{"compound": "hydroxylated wurtzite ZnO(0001), with 5.6 bridging OH per nm²", "system": "Zn atom (in HOZn; bonded to O, and to 2 O of the surface) of the adsorbed product of the step O-ZnEt* + H2O → O-Zn(OH)* + C2H6 (earlier: ZnEt2 binds at O-H and loses Et as C2H6), coverage 0.92 per nm²", "method": "r2SCAN ΔSCF on r2SCAN+rVV10 geometries", "remark": "its lab check passed, but had no case like this; the slab has an unscreened polarization field; the slab's own field lowers the top's lines by roughly 0.2 eV against the substrate's; the product may have lower forms", "core-level Zn 2p3/2 binding-energy shift (relative to the substrate's own line) [eV]": 0.98, "initial-state part of the Zn 2p3/2 shift (relative to the substrate's own line) [eV]": 0.87}
{"compound": "bare a-InGaZnO4", "system": "surface Zn atom (bonded to 4 O; 1.6 Å below the adsorbate-free surface's top heavy atom) beside intact adsorbed SiH(NMe2)3, adsorbed at a surface density of 0.86 × 10¹⁴ per cm²", "method": "PBEsol ΔSCF on r2SCAN+rVV10 geometries", "remark": "its lab check passed, but had no case like this; one small patch, and a learned potential made the glass; at best metastable, as a reacted form is lower; a bond of the surface opens", "core-level Zn 2p3/2 binding-energy shift (relative to the substrate's own line) [eV]": 0.15}